Calculated properties

compound; symmetry; method; remark; ΔE_f [eV per atom]
rhombohedral AlLuIn2S6; R3; r²SCAN+SOC; -; -1.24
cubic SnZn2; Fm-3m; DFT (LDA); -; 0.17
rhombohedral Sr2AsCl; R-3m; DFT-PBEsol; -; -1.70
BaHfP2O8; P-3m1; DFT-r2SCAN; -; -3.10
tetragonal ZrGeO4; I41md; MS1; -; -2.56
trigonal MgBe3S3Se; P3m1; r²SCAN+SOC; -; -1.19
GaSc2Al2N5; C2; optPBE-vdW; -; -1.39
monoclinic LuO2; C2/m; MS2; doubtful: it includes the strain energy of another functional's geometry; -3.10
orthorhombic ZrHf2N; Cmmm; DFT-r2SCAN; -; -1.05
CsAlTe2; C2/c; r²SCAN+rVV10; -; -1.00
monoclinic HfSn2GeN4; Cm; SevenNet-0 (machine-learned potential); -; -0.31
tetragonal Al4Ti2Lu; I4/mmm; DFT-r2SCAN; -; -0.46
Mg3HgS2Se2; Pmm2; PET-OMAD-S (machine-learned potential); -; -1.02
monoclinic AuKRbAs; P21/m; optB88-vdW; -; -0.56
MgAg2SnSe4; I-42m; DFT-PBEsol; -; -0.44
monoclinic InGa3P2Bi2; Pm; LAK; doubtful: it includes the strain energy of another functional's geometry; -0.13